DFT results

At the RPBE level, ScGa2Al3N6 [P3m1] shows a calculated band gap of 2.88 eV.
According to HSE, Nd2PtO4 [Cmmm] (in the Nd2NiO4 lattice) has a calculated band gap of 0.00 eV.
At the rSCAN level, cubic perovskite BaZrO3 (+2.4% biaxial strain parallel to (110), zero out-of-plane strain) shows a calculated band gap of 3.46 eV. When unstrained BaZrO3 (cubic perovskite, Pm-3m) is measured, the band gap is 5.33 eV.
At the AM05 level, CsPbCl3 [R3m] (-0.5% biaxial strain parallel to (0001)) shows a calculated band gap of 1.89 eV.
At the AM05 level, cubic NaAsF6 (in the NaPF6 lattice) shows a calculated band gap of 4.89 eV.
According to GGA-PBE, tetragonal perovskite BaTiO3 (pressurized to 4 GPa) has a calculated band gap of 1.79 eV. Experiment gives BaTiO3 (tetragonal, P4mm) at ambient pressure a band gap of 3.2 eV (approximate).
At the GGA-PBE level, ZnSnO2 [P4mm] shows a calculated band gap of 1.50 eV.
According to GGA-PBEsol, LiSb [P4/mmm] has a calculated band gap of 0.00 eV.